First-principles data

HSE06@PBE predicts that sanmartinite (ZnWO4) has a calculated electronic band gap of 4.67 eV.